Calculated properties

Hf5Te4(110) surface in I4/m, slab thickness = 7.5 Å
functional: DFT-HSE06
work function: 3.48 eV

Ti5Ge3O in P6_3/mcm, neutral O vacancy, 36-atom supercell, elemental reference states
functional: DFT-HSE06
remark: doubtful: it includes the strain energy of another functional's geometry
formation energy: 4.66 eV

Ni8AgCu4Sn3 in Pmmm, Cd-on-Sn substitution (site 1 of 2), 1 of 6 replaced
functional: DFT (LDA)
remark: doubtful: it includes the strain energy of another functional's geometry
substitution energy E_sub: 0.54 eV

Ca2NCl(11-20) surface in P6_3/mmc, slab thickness = 9.0 Å
functional: r²SCAN+D3(BJ)
remark: doubtful: it includes the strain energy of another functional's geometry
surface energy per unit area: 1.21 J/m2